Computed values

GaN [P63mc], cleavage through a sheet of interstitial O in the (10-10) plane, wurtzite structure, 1.51 O per nm² or 1 per 4 primitive cells of the plane, neutral cell, cut between atomic planes 1.84 Å apart, with Ga and N outermost on both sides by DFT-r2SCAN (remark: not checked against measurements) -> rigid ΔW_sep per O atom (doped minus pure crystal) -1.53 eV, σ_max of the rigid traction–separation curve 35.0 GPa, relative change in peak traction with respect to the pure crystal -6.4 %